Computed values

Q: What does r²SCAN+rVV10 give for a single Zn atom adsorbed on a two-monolayer pseudomorphic Zn film on Cu(100) (remark: this method missed its lab check on metal adatoms; probably depends on the cell's size; the added element's arrangement is assumed; one such structure, met by chance)?
A: The adsorption energy from the free atom, once it has entered or rearranged the surface is -1.550 eV.